DFT results

## O at the Σ11 (113)[1-10] symmetric tilt grain boundary in fcc Al, one solute atom per 0.93 nm²
r²SCAN results
remark: this method missed its lab check
segregation energy from an interstitial site in bulk Al (negative if bound) (most stable site): -0.11 eV